Calculated properties

When Ca migration by the interstitial mechanism in Si2N2O (space group Cmc21) (path: the lowest for long-range travel along one line, charge +2) is calculated with r2SCAN meta-GGA (remark: not checked against measurements), the migration barrier is 1.02 eV, the migration volume (positive if pressure raises the barrier) is 2.8 Å³, the slope of the migration barrier with tensile biaxial strain in the (001) plane is -32 meV/% and the slope of the migration barrier with tensile strain under uniaxial stress along [100] is 25 meV/%. When diffusion of the pair of substitutional P and a vacancy on Al sites along the Σ5 (310)[001] symmetric tilt grain boundary in θ-CuAl2 is calculated with DFT (PBEsol) (remark: not checked against measurements), the migration barrier (along [001]) is 1.46 eV, the migration barrier (along [1-30]) is 2.08 eV, the migration barrier in the easiest direction minus the bulk's is 0.63 eV and the migration barrier in the easiest direction minus the bulk's, plus the segregation energy is -0.73 eV. When interstitial vanadium diffusion in Ni2Si (space group Pnma) (cell setting with b < a < c) is calculated with optB86b-vdW on r2SCAN geometries (remark: not checked against measurements), the migration barrier (along [010]) is 1.08 eV, the migration barrier (in all three dimensions) is 1.40 eV and the solution energy at the highest saddle (against bulk V) is 4.38 eV. We ran r2SCAN meta-GGA on interstitial Ta diffusion in Nb2N (space group P-31m) (remark: not checked against measurements; a lower, disordered structure isn't counted; a lower path may be missing) and found that its migration barrier (within the (001) plane) is 0.73 eV, its solution energy at the highest saddle (against bulk Ta) is 8.58 eV and its migration barrier as a true interstitial, never resting on a host atom's site is 0.40 eV.